Calculated properties

We ran r²SCAN on ScPtGaGe (#36) and found that its absorption of a small sphere in water (400 to 700 nm) is 12 μm²/μm³ and its absorption of a small sphere in water (700 to 1350 nm) is 4.4 μm²/μm³.

When ordered Hf0.5Ti0.5B2 (#71) is calculated with r²SCAN, the absorption of a small sphere in water (400 to 700 nm) is 15 μm²/μm³ and the absorption of a small sphere in water (700 to 1350 nm) is 4.5 μm²/μm³.

When ScAg6Zn8 (#148) is calculated with r²SCAN, the absorption of a small sphere in water (400 to 700 nm) is 13 μm²/μm³ and the absorption of a small sphere in water (700 to 1350 nm) is 2.6 μm²/μm³.

We ran r²SCAN on MgAg6Zn12 (R-3m) and found that its absorption of a small sphere in water (400 to 700 nm) is 8.3 μm²/μm³ and its absorption of a small sphere in water (700 to 1350 nm) is 3.5 μm²/μm³.

When CaCu2P2 (#129) is calculated with r²SCAN, the absorption of a small sphere in water (400 to 700 nm) is 15 μm²/μm³ and the absorption of a small sphere in water (700 to 1350 nm) is 7.6 μm²/μm³.

When Sr2Ag4ZnIn3 (#115) is calculated with r²SCAN, the absorption of a small sphere in water (400 to 700 nm) is 36 μm²/μm³ and the absorption of a small sphere in water (700 to 1350 nm) is 3.6 μm²/μm³.

We ran r²SCAN on TiTaW6 (P4/mmm) and found that its absorption of a small sphere in water (400 to 700 nm) is 12 μm²/μm³ and its absorption of a small sphere in water (700 to 1350 nm) is 4.6 μm²/μm³.

When K3Zn2F9 (#164) is calculated with r²SCAN, the absorption of a small sphere in water (400 to 700 nm) is 8.8 μm²/μm³ and the absorption of a small sphere in water (700 to 1350 nm) is 20 μm²/μm³.

We ran r²SCAN on Sc2MgAu (P4/mmm) and found that its absorption of a small sphere in water (400 to 700 nm) is 24 μm²/μm³ and its absorption of a small sphere in water (700 to 1350 nm) is 6.3 μm²/μm³.

When Ca3Pd2Au (P4/mmm) is calculated with r²SCAN, the absorption of a small sphere in water (400 to 700 nm) is 39 μm²/μm³ and the absorption of a small sphere in water (700 to 1350 nm) is 3.3 μm²/μm³.

We ran r²SCAN on Y3Ni4Zn2 (Amm2) and found that its absorption of a small sphere in water (400 to 700 nm) is 18 μm²/μm³ and its absorption of a small sphere in water (700 to 1350 nm) is 4.9 μm²/μm³.

When Ir2PtZn6 (#191) is calculated with r²SCAN, the absorption of a small sphere in water (400 to 700 nm) is 21 μm²/μm³ and the absorption of a small sphere in water (700 to 1350 nm) is 7.2 μm²/μm³.

We ran r²SCAN on HfRhCu2 (I4/mmm) and found that its absorption of a small sphere in water (400 to 700 nm) is 7.2 μm²/μm³ and its absorption of a small sphere in water (700 to 1350 nm) is 5.9 μm²/μm³.

We ran r²SCAN on FeCo2Ni (#119) and found that its absorption of a small sphere in water (400 to 700 nm) is 13 μm²/μm³ and its absorption of a small sphere in water (700 to 1350 nm) is 4.7 μm²/μm³.

We ran r²SCAN on Sc3RuAg2 (#123) and found that its absorption of a small sphere in water (400 to 700 nm) is 21 μm²/μm³ and its absorption of a small sphere in water (700 to 1350 nm) is 7.9 μm²/μm³.

We ran r²SCAN on Zr5Rh4Zn (#123) and found that its absorption of a small sphere in water (400 to 700 nm) is 18 μm²/μm³ and its absorption of a small sphere in water (700 to 1350 nm) is 5.2 μm²/μm³.

When NdFe2Ge2 (#139) is calculated with r²SCAN, the absorption of a small sphere in water (400 to 700 nm) is 17 μm²/μm³ and the absorption of a small sphere in water (700 to 1350 nm) is 6.0 μm²/μm³.

We ran r²SCAN on Ir5Ga3 (#65) and found that its absorption of a small sphere in water (400 to 700 nm) is 13 μm²/μm³ and its absorption of a small sphere in water (700 to 1350 nm) is 4.6 μm²/μm³.

When ordered Zr1.5Ti0.5CSb (#156) is calculated with r²SCAN, the absorption of a small sphere in water (400 to 700 nm) is 17 μm²/μm³ and the absorption of a small sphere in water (700 to 1350 nm) is 5.4 μm²/μm³.

When SrHf3N4 (#194) is calculated with r²SCAN, the absorption of a small sphere in water (400 to 700 nm) is 39 μm²/μm³ and the absorption of a small sphere in water (700 to 1350 nm) is 7.1 μm²/μm³.

When Fe5Si (Cmmm) is calculated with r²SCAN, the absorption of a small sphere in water (400 to 700 nm) is 16 μm²/μm³ and the absorption of a small sphere in water (700 to 1350 nm) is 4.9 μm²/μm³.

When Mg4AgGa3 (#51) is calculated with r²SCAN, the absorption of a small sphere in water (400 to 700 nm) is 11 μm²/μm³ and the absorption of a small sphere in water (700 to 1350 nm) is 1.3 μm²/μm³.

When AuBi2As (#160) is calculated with r2SCAN+rVV10, the absorption of a small sphere in water (400 to 700 nm) is 7.2 μm²/μm³ and the absorption of a small sphere in water (700 to 1350 nm) is 2.0 μm²/μm³.

We ran r²SCAN on Zr4CuAu (P4/mmm) and found that its absorption of a small sphere in water (400 to 700 nm) is 13 μm²/μm³ and its absorption of a small sphere in water (700 to 1350 nm) is 4.5 μm²/μm³.